First-principles data

Calculations on Y₄Au₃Zn in P4/mmm, tetragonal (under biaxial strain of -1% in the (001) plane) with PET-OMAD-S (machine-learned potential) yield a strain energy Es of 1.604 meV/atom and a direction-averaged in-plane stress σip (positive for tension) of -1.154 GPa.
Calculations on cubic CsPbCl₃ (under biaxial strain of -1% in the (001) plane) with MACE-MPA-0 (machine-learned potential) yield a strain energy Es of 1.269 meV/atom and a direction-averaged in-plane stress σip (positive for tension) of -0.549 GPa.
Calculations on NbW₂Ge₂Si₄ in Fmm2, orthorhombic (-1.5% axial strain in the [010] direction) with PET-OMat-S (machine-learned potential) yield a strain energy Es of 3.880 meV/atom and a σ_uniaxial (tensile > 0) of -5.815 GPa.
With DFT-r2SCAN, we obtain for BaZrPbO₅ in C2/c, monoclinic ((100) biaxial strain, ε∥ = +1%, ε⊥ = 0) a strain energy Es of 1.971 meV/atom and a direction-averaged in-plane stress σip (positive for tension) of 2.210 GPa.